| Crystal | Symmetry | System | Theory | Distance between Y and its closest neighboring atom at the core [Å] | net charge of Y at the dislocation core from Löwdin population analysis [e] | Distance of the lowest-energy site from the dislocation core centre [Å] | Excess Voronoi volume of its most stable site in the clean dislocation core [%] |
|---|---|---|---|---|---|---|---|
| W | #229 | substitutional Y (W site) at the mixed-character 1/2⟨111⟩ dislocation with 71° between line and Burgers vector, b = 1/2⟨111⟩, line direction ⟨111⟩, slip plane (110), defect spacing of 8.2 Å along the line | GGA-PBEsol | 2.79 | -0.30 | 2.3 | 13.0 |